{"formula": "MoFeB₈", "sg": "C2/m, monoclinic", "xc": "PET-OMat-S (machine-learned potential)", "lowest zone-center optical phonon frequency (negative if imaginary) [cm-1]": 204.1}
{"formula": "Mo₃B", "sg": "Cmcm, orthorhombic", "xc": "PBEsol", "D(E) averaged from about 0.2 eV below to about 0.2 eV above EF [states/eV per atom]": 0.662}
{"formula": "MgZn3S3Te", "sg": "P3m1", "case": "+1.5% uniaxial strain along [11-20]", "xc": "MACE-MPA-0 (machine-learned potential)", "E_strain [meV per atom]": 0.925, "uniaxial stress (tension positive) [GPa]": 0.854}
{"formula": "Ta₂NbRu₃", "sg": "P4/mmm, tetragonal", "case": "under biaxial strain of -1% in the (001) plane", "xc": "PBE", "average volume per atom [Å^3/atom]": 15.9}
{"formula": "Pb₂STe", "sg": "C2/m, monoclinic", "xc": "PBE", "calculated smallest direct gap [eV]": 1.210}
{"formula": "rutile TiO2", "sg": "P42/mnm", "case": "-0.75% biaxial strain in the (001) plane", "xc": "Buckingham (force field)", "remark": "without LO-TO splitting", "highest Γ-point phonon frequency [cm-1]": 892, "observed": "unstrained TiO2 (rutile, P42/mnm): highest zone-centre phonon = 826 cm⁻¹ (Raman-active B2g mode)"}
{"formula": "Cd2Zn2S3Se", "sg": "P3m1", "case": "+1% biaxial strain in the (0001) plane", "xc": "PBEsol", "average volume per atom [Å^3/atom]": 22.9}
{"formula": "GaB₃SbAs₃", "sg": "R3m, rhombohedral", "case": "fixed GaB₃SbP₃ cell", "xc": "HSE03", "remark": "doubtful: the gap is so narrow that the bands may be crossed or inverted", "calculated smallest direct gap [eV]": 0.218}
{"formula": "PdPtAl₄", "sg": "R3̄m, rhombohedral", "case": "pressure: 7.5 GPa", "xc": "LDA", "D(E) averaged from about 0.2 eV below to about 0.2 eV above EF [states/eV per atom]": 0.388}
{"formula": "Hf₄Se₃S₅", "case": "2D sheet, ε_biax = -1.2% in plane", "xc": "SevenNet-0 (machine-learned potential)", "E_strain [meV per atom]": 2.698, "avg. in-plane σ2D (tension > 0) [N/m]": -0.932}
{"formula": "Sr₂AlBiO₆", "sg": "Fm3̄m, cubic", "xc": "r2SCAN", "calculated band gap [eV]": 0.66}
{"formula": "ZrCo₇Si₈", "sg": "Pmmm, orthorhombic", "xc": "PBEsol", "D(E) averaged from about 0.4 eV below to about 0.4 eV above EF [states/eV per atom]": 0.575, "spin polarization near the Fermi level [%]": -3.44, "maximum atom-resolved spin moment [μ_B]": 0.382}
{"formula": "LaLuTaNbO₈", "sg": "P2, monoclinic", "xc": "LAK", "electron effective mass [mₑ]": 2.88}
{"formula": "Cs2GeI6", "sg": "Fm-3m", "case": "-3.6% uniaxial strain along [110]", "xc": "SevenNet-0 (machine-learned potential)", "average volume per atom [Å^3/atom]": 45.0}
{"formula": "BaSrZrPbO₆", "sg": "F4̄3m, cubic", "xc": "MACE-MPA-0 (machine-learned potential)", "lowest zone-center optical phonon frequency (negative if imaginary) [cm-1]": -160.7}
{"formula": "Al₄P₃As", "sg": "Amm2, orthorhombic", "xc": "PBE", "longitudinal sound speed in the polycrystalline material [km s⁻¹]": 7.226, "speed of sound (shear waves, polycrystal) [km s⁻¹]": 4.123, "θD from elastic constants [K]": 490.7}